Calculated properties

Compound & Space group & Functional & Remark & ΔH_f [eV per atom] \\
\hline
Ca4Cu8SiGeAs6 & I-42m & vdW-DF & doubtful: it includes the strain energy of another functional's geometry & -0.40 \\
Ti3Nb3Au2 & R32 & MS0 & - & -0.41 \\
MgTa4InC2 & P-6m2 & HSE & doubtful: it includes the strain energy of another functional's geometry & -0.46 \\
Al4SiO4 & Cmc2_1 & r²SCAN & - & -2.31 \\
SrMgSn2Se4 & Cmmm & PET-OMAD-S (machine-learned potential) & - & -1.04 \\
ZrNiBi & Cmcm & rev-vdW-DF2 & - & -0.41 \\
YScAu2Si2 & P3m1 & rev-vdW-DF2 & - & -0.81 \\
Bi3NbO7 & C222_1 & HSE & doubtful: it includes the strain energy of another functional's geometry & -1.72 \\
Ag12Sn2BiP & I4/mmm & r²SCAN & - & 0.10 \\
Ga3AlAsBi3 & Pmm2 & rSCAN & doubtful: it includes the strain energy of another functional's geometry & -0.13 \\
CaSc2FeO6 & R-3 & HSE & - & -2.74 \\
TiNb15 & Pm-3m & PET-OMat-S (machine-learned potential) & - & 0.01 \\
zinc hexafluorostannate & R-3 & PET-MAD-S 1.6 (machine-learned potential) & - & -2.70 \\
Al6P3AsSb2 & P3m1 & PET-MAD-S 1.6 (machine-learned potential) & - & -0.49 \\
Cs2WBr4I2 & I4/mmm & SevenNet-l3i5 (machine-learned potential) & - & -1.10 \\
Mn7Ga2O6 & C2/m & GGA-PBEsol & - & -1.07 \\
CoSnBiSb & Pm & MACE-MPA-0 (machine-learned potential) & - & 0.30 \\
Mo3S4Te2 & P-3m1 & TPSS & doubtful: it includes the strain energy of another functional's geometry & -0.41 \\
Ni6CuGe & P-6m2 & GGA-PBEsol & - & -0.14 \\
Ba2PbBr3I3 & P3 & PET-OMAD-S (machine-learned potential) & - & -1.74 \\
CsKUBr6 & F-43m & HSE & doubtful: it includes the strain energy of another functional's geometry & -1.81 \\
In5B3As5Sb3 & R3m & rMS-RPBEl & doubtful: it includes the strain energy of another functional's geometry & 0.34 \\
LaNi2Ge2 & I4/mmm & MACE-MPA-0 (machine-learned potential) & - & -0.70 \\
KP6 & Pm-3m & r²SCAN & - & 0.45 \\